Calculated properties

We ran r2SCAN meta-GGA on tetragonal HfTiCu$_{3}$ (space group P4/nmm, No. 129) and found that its interband ε2 (3 eV) is 15 and its interband ε2 (5 eV) is 10.
When cubic K$_{3}$Hg$_{4}$F$_{12}$ (space group Im$\bar{3}$, No. 204) is calculated with r2SCAN meta-GGA, the interband ε2 (3 eV) is 0.02 and the interband ε2 (5 eV) is 2.8.
When Ca4IrAg (space group C2/c) is calculated with r2SCAN meta-GGA, the interband ε2 (0.5 eV) is 60, the interband ε2 (0.75 eV) is 45, the interband ε2 (1 eV) is 31, the interband ε2 (1.25 eV) is 24, the interband ε2 (1.5 eV) is 17 and the interband ε2 (2 eV) is 9.8.
We ran r2SCAN meta-GGA on monoclinic CaMg$_{2}$Au$_{8}$ (space group C2/m, No. 12) and found that its interband ε2 (0.5 eV) is 102, its interband ε2 (0.75 eV) is 55, its interband ε2 (1 eV) is 42, its interband ε2 (1.25 eV) is 41, its interband ε2 (1.5 eV) is 29 and its interband ε2 (2 eV) is 14.
When tetragonal Pd$_{7}$ZnAs$_{2}$ (space group I4/mmm, No. 139) is calculated with r2SCAN meta-GGA, the interband ε2 (3 eV) is 12 and the interband ε2 (5 eV) is 5.3.
When hexagonal Ba$_{5}$Ga$_{5}$Pb (space group P$\bar{6}$m2, No. 187) is calculated with r2SCAN meta-GGA, the interband ε2 (0.5 eV) is 11, the interband ε2 (0.75 eV) is 17, the interband ε2 (1 eV) is 23, the interband ε2 (1.25 eV) is 28, the interband ε2 (1.5 eV) is 22 and the interband ε2 (2 eV) is 21.
We ran r2SCAN meta-GGA on orthorhombic BaNi$_{2}$Ge (space group Pmmn, No. 59) and found that its interband ε2 (0.5 eV) is 19, its interband ε2 (0.75 eV) is 21, its interband ε2 (1 eV) is 28, its interband ε2 (1.25 eV) is 20, its interband ε2 (1.5 eV) is 20 and its interband ε2 (2 eV) is 14.
We ran r2SCAN meta-GGA on orthorhombic HfCuAl (space group Imm2, No. 44) and found that its interband ε2 (0.5 eV) is 30, its interband ε2 (0.75 eV) is 30, its interband ε2 (1 eV) is 35, its interband ε2 (1.25 eV) is 27, its interband ε2 (1.5 eV) is 18 and its interband ε2 (2 eV) is 14.
When cubic Y$_{4}$SiSe$_{3}$ (space group Pm$\bar{3}$m, No. 221) is calculated with r2SCAN meta-GGA, the interband ε2 (0.5 eV) is 25, the interband ε2 (0.75 eV) is 15, the interband ε2 (1 eV) is 4.4, the interband ε2 (1.25 eV) is 6.2, the interband ε2 (1.5 eV) is 5.8 and the interband ε2 (2 eV) is 5.9.
We ran r2SCAN meta-GGA on orthorhombic Sc$_{2}$Cu$_{5}$Al$_{5}$ (space group Pmmm, No. 47) and found that its interband ε2 (0.5 eV) is 38, its interband ε2 (0.75 eV) is 20, its interband ε2 (1 eV) is 19, its interband ε2 (1.25 eV) is 19, its interband ε2 (1.5 eV) is 20 and its interband ε2 (2 eV) is 20.
When orthorhombic Pd$_{6}$Cu$_{5}$Zn (space group Cmmm, No. 65) is calculated with r2SCAN meta-GGA, the interband ε2 (0.5 eV) is 18, the interband ε2 (0.75 eV) is 21, the interband ε2 (1 eV) is 18, the interband ε2 (1.25 eV) is 28, the interband ε2 (1.5 eV) is 28 and the interband ε2 (2 eV) is 20.
When rhombohedral Sr$_{4}$Rh$_{9}$Ga$_{5}$ (space group R$\bar{3}$m, No. 166) is calculated with r2SCAN meta-GGA, the interband ε2 (0.5 eV) is 68, the interband ε2 (0.75 eV) is 56, the interband ε2 (1 eV) is 39, the interband ε2 (1.25 eV) is 33, the interband ε2 (1.5 eV) is 28 and the interband ε2 (2 eV) is 17.
We ran r2SCAN meta-GGA on orthorhombic Y$_{5}$Rh$_{2}$Ir (space group Pbam, No. 55) and found that its interband ε2 (0.5 eV) is 59, its interband ε2 (0.75 eV) is 46, its interband ε2 (1 eV) is 36, its interband ε2 (1.25 eV) is 32, its interband ε2 (1.5 eV) is 23 and its interband ε2 (2 eV) is 15.
We ran r2SCAN meta-GGA on La4CoRu (space group P21/c) and found that its interband ε2 (3 eV) is 15 and its interband ε2 (5 eV) is 4.8.
When tetragonal LaZrIr$_{2}$Zn (space group I$\bar{4}$m2, No. 119) is calculated with r2SCAN meta-GGA, the interband ε2 (0.5 eV) is 70, the interband ε2 (0.75 eV) is 45, the interband ε2 (1 eV) is 37, the interband ε2 (1.25 eV) is 25, the interband ε2 (1.5 eV) is 17 and the interband ε2 (2 eV) is 25.
We ran r2SCAN meta-GGA on cubic Sc$_{4}$PdAl$_{12}$ (space group Im$\bar{3}$m, No. 229) and found that its interband ε2 (0.5 eV) is 84, its interband ε2 (0.75 eV) is 60, its interband ε2 (1 eV) is 42, its interband ε2 (1.25 eV) is 32, its interband ε2 (1.5 eV) is 30 and its interband ε2 (2 eV) is 29.